We ran DFT-PBEsol on indium (Fm-3m) (remark: doubtful: it includes the strain energy of another functional's geometry) and found that its ΔE vs. BCC is -14.33 meV/atom.